Calculated properties

With r2SCAN on HSE06 geometries, we obtain for a B–Zr defect pair (B_{Al}–Zr_{Al}) in AlN (charge 0, spin 1/2, about C1 symmetry, nucleus: Al with 4 N at 1.89 to 1.91 Å, 5.31 Å from the atom with the most spin) (remark: the isotropic part lacks core polarization) an isotropic component of the aluminum-27 hyperfine interaction of 16.6 MHz and an axial part b of the aluminum-27 hyperfine interaction (A∥ = A_iso + 2b) of 0.89 MHz.